Calculated properties

When rock-salt cesium chloride(001) surface (10.3-Å-thick slab) is calculated with PBEsol+D3(BJ), the specific surface energy is 0.2 J/m².
We ran PET-OMat-S (machine-learned potential) on FeNiGe2 (Pmn21) (remark: without LO-TO splitting) and found that its ω_max(Γ) is 288 1/cm.
When Ga3SbS4 (I4/mmm, No. 139) is calculated with SevenNet-0 (machine-learned potential), the formation enthalpy is -0.2 eV atom⁻¹.
We ran DFT (PBE) on SnSi2 (C2/m, No. 12) and found that its average DOS within approximately ±0.4 eV of the Fermi level is 0.140 states/eV per atom.
When SnGeSi8 (R3m, No. 160) is calculated with DFT (PBE), the lattice parameter a is 3.971 angstrom and the c-axis length is 48.71 angstrom.
We ran DFT (r2SCAN) on a neutral Si-on-Mo antisite in MoSi3C4 (P3m1) (32-atom cell) and found that its average outward displacement of the defect's nearest neighbors is -0.149 angstrom and its greatest distance moved by any host atom is 0.178 angstrom.
We ran hybrid DFT (HSE06) on CuC2N2S2 (P-1, No. 2) (remark: not the ground state) and found that its net magnetization is 0.1 μ_B/atom.
We ran PBE+D3(BJ) on a sheet of Ta3S5Te (Cm, No. 8) (1L) and found that its cleavage energy is 0.5 J/m².